Calculated properties

1. a free-standing (010) film of 6 cation layers cut from antipolar orthorhombic (Pbca) Hf0.5Zr0.5O2, indexed on a 10.0 × 5.2 × 5.1 Å cell, Hf and Zr in alternate planes, at +1.5% biaxial strain, bare: r2SCAN+rVV10 (remark: not checked against measurements) mean M–(μ_2-O) bond distance on the face with the higher vacuum energy level 1.96 Å, Bader charge averaged over O atoms bound to 2 cations on the face of higher vacuum level -1.21 e, mean M–(μ_3-O) bond distance on the face with the higher vacuum energy level 2.10 Å, Bader charge averaged over O atoms bound to 3 cations on the face of higher vacuum level -1.33 e, mean M–(μ_4-O) bond distance on the face with the higher vacuum energy level 2.28 Å, Bader charge averaged over O atoms bound to 4 cations on the face of higher vacuum level -1.38 e
2. free-standing (010) slab of polar orthorhombic (Pca21) ZrO2 with 6 cation layers, polar axis [001], 1 added O (peroxo) per side per 27 Å² cell: r2SCAN+rVV10 (remark: not checked against measurements) average surface M–O_2c bond length 2.04 Å, mean Bader charge q_B of μ_2-O at the surface -1.25 e, average surface M–O_3c bond length 2.13 Å, mean Bader charge q_B of μ_3-O at the surface -1.33 e, average surface M–O_4c bond length 2.21 Å, mean Bader charge q_B of μ_4-O at the surface -1.35 e
3. a free-standing (100) film of 6 cation layers cut from polar orthorhombic (Pca21) HfO2, polar axis c, at -3% biaxial strain, bare: r2SCAN+rVV10 (remark: not checked against measurements) average surface M–O_2c bond length 1.99 Å, mean Bader charge q_B of μ_2-O at the surface -1.26 e, average surface M–O_3c bond length 2.04 Å, mean Bader charge q_B of μ_3-O at the surface -1.29 e, average surface M–O_4c bond length 2.19 Å, mean Bader charge q_B of μ_4-O at the surface -1.33 e